Computed values

| Formula | Symmetry | Method | Near-Fermi-level density of states (DOS, window half-width ≈ 0.2 eV) [states/eV per atom] |
|---|---|---|---|
| Rh3Cu | I4/mmm | HSE03 | 0.984 |